Calculated properties

SevenNet-0 (machine-learned potential) run on Ga2Si2O7 (C2/m) finished: formation energy per atom = -2.34 eV/atom
SevenNet-l3i5+D3(BJ) (machine-learned potential) run on Hg3GeO4 (P1) finished: formation energy per atom = -0.78 eV/atom